Simulation summary

alpha-quartz silica [#154], C-Ge pair (CSi–GeSi), charge -1, spin 1/2, about C1 symmetry, nucleus: O with 1 C at 1.32 Å and 1 Ge at 2.00 Å, 2.0 Å from the atom with the most spin by DD-PBE0 on HSE06 geometries (remark: this charge is never the stable one) -> isotropic ¹⁷O hyperfine coupling a -151 MHz, axial ¹⁷O hyperfine coupling b (A∥ = a + 2b) -32.5 MHz, quadrupole coupling eQVzz/h of ¹⁷O -9.46 MHz, net spin on the atom (in its Voronoi cell) 0.185 electrons
monoclinic HfO2 [P21/c], S on O's site, charge -1, spin 1/2, on the O site with 3 Hf at a mean 2.08 Å, about C1 symmetry, nucleus: O with 3 Hf at 2.02 to 2.15 Å, 2.15 Å from the atom with the most spin by r2SCAN on HSE06 geometries (remark: in a test radical the isotropic part was over 25% off the all-electron value) -> isotropic ¹⁷O hyperfine coupling a -5.87 MHz, axial ¹⁷O hyperfine coupling b (A∥ = a + 2b) -2.11 MHz